| crystal | case | method | remark | standard Gibbs energy change at 25 °C [kJ/mol] |
|---|---|---|---|---|
| aqueous conversion of [Zn(C5H7O2)(OH)(H2O)3] (octahedral, singlet, ligand bound by 2 carbonyl O) to [Zn(C5H7O2)(OH)(H2O)2] (square pyramidal, singlet, ligand bound by 2 carbonyl O) | balanced by liquid water; ligand, in any protonation state: acetylacetonate | ωB97M-V/SMD//B3LYP-D4 with 12 explicit outer waters and a learned potential's vibrations | not checked against measurements; unsure by about 10 kJ/mol | 13.0 |
| aqueous conversion of [Ce(SO3)(H2O)7]⁺ (capped square antiprismatic, doublet, ligand bound by 2 O) to [Ce(SO3)(H2O)8]⁺ (tricapped trigonal prismatic, doublet, ligand bound by 1 O) | balanced by liquid water; ligand, in any protonation state: sulfite | LC-ωPBE-D3(BJ)/SMD//B3LYP-D4 with no outer waters | not checked against measurements | 18.1 |